DFT results

compound & symmetry & system & functional & result \\
\hline
C & Fd-3m & Ag on C's site, charge +2, spin 1/2, about C3v symmetry & DD-PBE0 on HSE06 geometries & total silver spin population 0.14 electrons; total carbon spin population 0.86 electrons \\
zinc-blende Si0.5Ge0.5 & F-43m & Ag_Si center, an ordered alloy, charge -2, spin 1/2, about C1 symmetry & r²SCAN on HSE06 geometries & total silver spin population 0.15 electrons; total germanium spin population 0.58 electrons; total silicon spin population 0.28 electrons \\
ordered Hf0.5Zr0.5O2 & Pc & Ag_Hf center, polar orthorhombic phase, Hf and Zr in alternate (001) planes, charge -2, spin 1/2, about C1 symmetry & PBEsol on HSE06 geometries & total silver spin population 0.44 electrons; total hafnium spin population 0.01 electrons; total oxygen spin population 0.54 electrons; total zirconium spin population 0.01 electrons \\